Computed values

elementary step *MoCl₅ + *Si(CH₃)₃ → *MoCl₄ + *SiCl(CH₃)₃ on the Mo(110) surface | r²SCAN+rVV10//rev-vdW-DF2 (remark: this method puts whole depositions too far uphill) | reaction energy (each species adsorbed separately): 0.48 eV
F atom transfer from adsorbed SiF₂N(CH₃)₂ to the Si-terminated CoSi₂(111) surface, leaving SiFN(CH₃)₂* | RPBE//rev-vdW-DF2 (remark: not checked against measurements) | reaction energy (each species adsorbed separately): 0.75 eV
conversion of the ring species cyclo[CCHCH₂CH(O)CHCH]* to cyclo[CCHCHCH(O)CHCH]* with release of H* onto Ru(101̄5) | RPBE//rev-vdW-DF2 (remark: not checked against measurements) | reaction energy (each species adsorbed separately): -0.58 eV
CHCH₂CHC* → CCH₂CHC* + H* on Ir(211) | RPBE//rev-vdW-DF2 (remark: not checked against measurements) | reaction energy (each species adsorbed separately): -0.59 eV
Rh(PF₃)₂(a) → Rh(PF₃)(a) + PF₃(a) on the rhodium (211) surface | rev-vdW-DF2 (remark: this method puts whole depositions too far uphill) | reaction energy (each species adsorbed separately): -0.12 eV
reaction MoH2(Cp)* → MoH(Cp)* + H* on Si-terminated hexagonal MoSi2(10-11) | RPBE//rev-vdW-DF2 (remark: this method puts whole depositions too far uphill) | reaction energy (each species adsorbed separately): -0.21 eV
the reaction AlH(CH3)Br* → AlH(CH3)* + Br* on Al-terminated γ-TiAl(110) | optB88-vdW//rev-vdW-DF2 (remark: this method puts whole depositions too far uphill) | reaction energy (each species adsorbed separately): 0.13 eV
amorphous HfO₂ with 6.7 OH/nm², reaction O-H* + HfCp2Me2 → O-Hf(C5H5)Me2* + CpH (HfCp2Me2 = bis(cyclopentadienyl)dimethylhafnium) at a full inhibitor layer of aniline (bound by aniline + OH* → C6H6N* + H2O; 4.2 per nm²), less one molecule per cell,, surface cell area 1.19 nm² | rev-vdW-DF2//r²SCAN+rVV10 (remark: not checked against measurements; a surface atom is drawn up, over an unknown barrier; one patch of a glass that a learned potential made) | reaction energy (from the separated reactants to the adsorbed products): 1.04 eV | reaction energy (from the separated reactants to the separated products): 0.89 eV
amorphous SiO₂ with 4.1 OH/nm², reaction O-H* + SiH3(NiPr2) → O-SiH3* + HNiPr2 (SiH3(NiPr2) = (diisopropylamino)silane), surface cell area 1.45 nm² | rev-vdW-DF2//r²SCAN+rVV10 (remark: not checked against measurements; one patch of a glass that a learned potential made; the reference surface relaxed to a lower form; the slab has a lower form) | reaction energy (from the separated reactants to the adsorbed products): -1.05 eV | reaction energy (from the separated reactants to the separated products): -0.66 eV | desorption energy of the gaseous product: 0.38 eV
clean (110) surface of tungsten, reaction [C4H10O3Si]H* + MoCl5 → [C4H10O3Si]MoCl4* + HCl at a full inhibitor layer of butyltrihydroxysilane (bound by Si(nBu)(OH)3 → SiC4H11O3* + ½ H2; 5.4 per nm²), less one molecule per cell,, surface cell area 1.48 nm² | r²SCAN+rVV10 (remark: not checked against measurements; the reference layer relaxed to a lower form; the separated products may be too high) | reaction energy (from the separated reactants to the separated products): -1.65 eV
fluorinated α-Al2O3(0001), with 15.3 F per nm², ligand transfer F* + SiHCl(CH3)2 → Cl* + SiHF(CH3)2, which hands Cl to a top Al atom (originally bonded to 3 O and 3 F), 1.37 nm² cell | HSE06-D3(BJ)//r²SCAN+rVV10 (remark: not checked against measurements; a surface atom is also pulled from its site) | reaction energy (from the separated reactants to the adsorbed products, before desorption): 1.49 eV
Si(100)-(2×1), with one Cl on each dimer atom, etch step (*Ge)2(*SiCl)SiCl → the surface without it + SiCl2(g) (SiCl2 leaving, with its neighbour's Cl; Ge in place of two of the site's Si neighbours), 1.18 nm² cell | RPBE//r²SCAN+rVV10 (remark: not checked against measurements; for the first to leave a perfect terrace) | reaction energy (to the adsorbed products, before desorption): 3.95 eV
TiN(111), with a full layer of O in the places of the next N, and H on one O in three, reaction O-H* + RuCpEt(CO)2 → O-Ru(C5H5)(CO)2* + C2H6 (RuCpEt(CO)2 = dicarbonyl(cyclopentadienyl)(ethyl)ruthenium), 0.93 nm² cell | optB88-vdW//r²SCAN+rVV10 (remark: not checked against measurements) | reaction energy (from the separated reactants to the separated products): -1.06 eV
reaction RhCp(CO)2* + H* → Rh(CO)2* + CpH* on Al/Rh-terminated RhAl(110) | rev-vdW-DF2 (remark: this method puts whole depositions too far uphill) | reaction energy (each species adsorbed separately): -0.46 eV
surface reaction MoO₂(NH₂)Cl(ads) → MoO₂(HCl)(NH)(ads) on Mo/N-terminated β-Mo₂N(001) | RPBE//rev-vdW-DF2 (remark: this method puts whole depositions too far uphill) | reaction energy (each species adsorbed separately): 2.37 eV